(100)-oriented ordered Cd0.4Zn0.6S surface (C2), film thickness 17.6 Å
functional: GGA-PBEsol
ionization potential (IP): 5.7 eV

NiSe2, Br substituting for Se in a sheet, 5.56% Br
functional: MS1
ionization potential (IP): 5.2 eV